When In$_{2}$SnMoO$_{8}$ in Cmmm is calculated with r2SCAN, the harmonic average of the effective mass of holes over crystal directions is 1.827 m_0. We ran r2SCAN on Na2LiPSe4 in I-4 and found that its harmonic average of the effective mass of holes over crystal directions is 0.954 m_0. When BeAg2SnTe2S2 in C2, #5 is calculated with PBEsol, the harmonic average of the effective mass of holes over crystal directions is 0.153 m_0 and the formation energy referenced to the I$\bar{4}$ phases of BeAg$_{2}$SnS$_{4}$ and BeAg$_{2}$SnTe$_{4}$ is 33.40 meV per atom. We ran r2SCAN on silver aluminium telluride in P2$_{1}$/c and found that its harmonic average of the effective mass of holes over crystal directions is 0.769 m_0. When Bi$_{2}$SSe$_{2}$ in R3m is calculated with LDA (remark: doubtful), the harmonic average of the effective mass of holes over crystal directions is 1.303 m_0. When SnSi$_{3}$O$_{8}$ in P$\bar{4}$m2 is calculated with MVS (remark: doubtful), the harmonic average of the effective mass of holes over crystal directions is 2.264 m_0. When FrAgSnCl$_{6}$ in P312 is calculated with HSE06 (remark: doubtful), the harmonic average of the effective mass of holes over crystal directions is 6.568 m_0. When Al$_{3}$N$_{2}$As in Cmc2$_{1}$ is calculated with PBEsol (remark: doubtful), the harmonic average of the effective mass of holes over crystal directions is 0.875 m_0. When SrLaCuSe$_{3}$ in P2$_{1}$/m is calculated with r2SCAN (remark: doubtful), the harmonic average of the effective mass of holes over crystal directions is 1.195 m_0. When CaO8SrY4 in F-43m, no. 216 is calculated with OFR2, the harmonic average of the effective mass of holes over crystal directions is 1.596 m_0 and the formation energy referenced to the Fd$\bar{3}$m phases of SrY$_{2}$O$_{4}$ and CaY$_{2}$O$_{4}$ is 2.328 meV per atom. When WMoS$_{2}$Se$_{2}$ in P2/m is calculated with MS1, the harmonic average of the effective mass of holes over crystal directions is 0.949 m_0. When Fr$_{5}$Br$_{4}$I in Immm is calculated with r2SCAN+D3(BJ) (remark: doubtful), the harmonic average of the effective mass of holes over crystal directions is 1.270 m_0. When CsRb$_{3}$Ca$_{2}$H$_{8}$ in Amm2 is calculated with HSE06, the harmonic average of the effective mass of holes over crystal directions is 1.392 m_0 and the formation energy referenced to the I4/mmm phases of Cs$_{2}$CaH$_{4}$ and Rb$_{2}$CaH$_{4}$ is 2.704 meV per atom. When RbAu$_{2}$AsS$_{4}$ in I222 is calculated with vdW-DF-C09, the harmonic average of the effective mass of holes over crystal directions is 0.835 m_0. We ran r2SCAN on Rb$_{8}$SiGeO$_{8}$ in P1 (remark: doubtful) and found that its harmonic average of the effective mass of holes over crystal directions is 6.351 m_0. When Sr$_{4}$Te$_{3}$S in Pm$\bar{3}$m is calculated with GLLB-SC, the harmonic average of the effective mass of holes over crystal directions is 0.432 m_0. We ran MS2 on a two-dimensional structure of zirconium(IV) sulfide in R$\bar{3}$m (1L) and found that its harmonic average of the effective mass of holes over crystal directions is 0.284 m_0. When W3S5Te in Cm is calculated with GFN1-xTB (tight binding) (remark: doubtful: it relaxed to a cell whose proportions differ from the given one's by over 8%), the harmonic average of the effective mass of holes over crystal directions is 0.872 m_0. When Mg$_{4}$N$_{2}$HF in Imma is calculated with optB88-vdW (remark: doubtful), the harmonic average of the effective mass of holes over crystal directions is 0.994 m_0. When Al10As8BiP in P-4 is calculated with r2SCAN+rVV10, the harmonic average of the effective mass of holes over crystal directions is 0.282 m_0. When CuNb2O6 in P-1 is calculated with HLE16 (remark: not the ground state; doubtful), the harmonic average of the effective mass of holes over crystal directions is 1.522 m_0. We ran PBEsol+D3(BJ) on SiSbTe2S in P1 and found that its harmonic average of the effective mass of holes over crystal directions is 0.499 m_0. When Ba6SbAsCl2Br4 in I4/mmm, #139 is calculated with PBEsol, the harmonic average of the effective mass of holes over crystal directions is 0.287 m_0 and the formation energy referenced to the P4/mmm phases of Ba$_{3}$AsClBr$_{2}$ and Ba$_{3}$SbClBr$_{2}$ is -2.719 meV per atom. We ran LDA on SnGeBi$_{4}$Te$_{8}$ in P2/m and found that its harmonic average of the effective mass of holes over crystal directions is 0.318 m_0. We ran optB88-vdW on Cd$_{4}$ZnSe$_{2}$Te$_{3}$ in Imm2 and found that its harmonic average of the effective mass of holes over crystal directions is 0.162 m_0. We ran r2SCAN+D3(BJ) on SbBO$_{3}$ in P$\bar{1}$ and found that its harmonic average of the effective mass of holes over crystal directions is 1.414 m_0. When SrBaCdPbTe$_{4}$ in P$\bar{1}$ is calculated with LDA (remark: doubtful), the harmonic average of the effective mass of holes over crystal directions is 0.488 m_0. We ran PBEsol on SrBi$_{2}$HfS$_{4}$O$_{2}$ in P1 and found that its harmonic average of the effective mass of holes over crystal directions is 0.861 m_0. When Hf2ZrS3Se3 in R3 is calculated with rev-vdW-DF2, the harmonic average of the effective mass of holes over crystal directions is 0.287 m_0. We ran r2SCAN on RbKMg2BiSb in Imm2 (remark: doubtful) and found that its harmonic average of the effective mass of holes over crystal directions is 0.501 m_0. We ran HSE06 on FrAgSnCl$_{4}$F$_{2}$ in C2 and found that its harmonic average of the effective mass of holes over crystal directions is 3.105 m_0, its modulus of rigidity (Hill average) is 3.69 GPa, its E$_{VRH}$ is 9.66 GPa, its Hill-averaged Poisson ratio is 0.310, its polycrystalline P-wave velocity is 1.893 km s⁻¹ and its polycrystalline transverse sound velocity is 0.994 km s⁻¹. When Tl$_{4}$CdHgSe$_{4}$ in P2/m is calculated with PBEsol+D3, the harmonic average of the effective mass of holes over crystal directions is 1.406 m_0.